DFT results

| Crystal | Symmetry | System | Functional | Remark | Isotropic ⁷⁵As hyperfine coupling a [MHz] | Axial ⁷⁵As hyperfine coupling b (A∥ = a + 2b) [MHz] |
|---|---|---|---|---|---|---|
| zinc-blende GaAs | F-43m | As on Ga's site next to Ga on As's site, charge +1, spin 1/2, about Cs symmetry, nucleus: As with 4 Ga at 2.44 to 2.48 Å, 3.98 Å from the atom with the most spin, mean of 2 alike | r²SCAN on HSE06 geometries | probably depends on the cell's size; sensitive to the k-mesh; the isotropic part lacks core polarization; in a test radical the isotropic part was over 25% off the all-electron value | 52.2 | 26.4 |